Computed values

ωB97M-V//ωB97X-D3(BJ) run on gas-phase cleavage of the parent ion RhClBr⁺ into the fragment ion RhCl⁺ and atomic Br (remark: not checked against measurements; a ground state's spin is unsure) finished: dissociation energy D_0 = 1.52 eV
ωB97M-V//ωB97X-D3(BJ) run on gas-phase dissociation Co(OMe)2⁻ → Co(OMe)⁻ + OCH3 (remark: not checked against measurements) finished: dissociation energy D_0 = 3.85 eV
ωB97M-V//ωB97X-D3(BJ) run on the gas-phase dissociation Cu(NEtMe)⁻ → Cu + NEtMe⁻ (remark: not checked against measurements) finished: dissociation energy D_0 = 2.11 eV
ωB97M-V//ωB97X-D3(BJ) run on gas-phase dissociation SiBr(NMe2)2⁻ → SiBr(NMe2) + NMe2⁻ (remark: not checked against measurements) finished: dissociation energy D_0 = 3.25 eV
ωB97M-V//ωB97X-D3(BJ) run on gas-phase dissociation GeMe2Br2⁺ → GeMeBr2 + CH3⁺ (remark: not checked against measurements) finished: dissociation energy D_0 = 3.51 eV
ωB97M-V//ωB97X-D3(BJ) run on gas-phase dissociation GaMe(NEt2)⁻ → GaMe + NEt2⁻ (remark: not checked against measurements) finished: dissociation energy D_0 = 2.07 eV
ωB97M-V//ωB97X-D3(BJ) run on the gas-phase dissociation Al(SiH3)2⁻ → Al(SiH3)⁻ + SiH3 (remark: not checked against measurements) finished: dissociation energy D_0 = 2.90 eV
ωB97M-V//ωB97X-D3(BJ) run on gas-phase dissociation SeMe(NHMe)⁻ (in loosely held pieces) → SeMe⁻ + NHMe (remark: not checked against measurements; the ion is at best metastable) finished: dissociation energy D_0 = 0.47 eV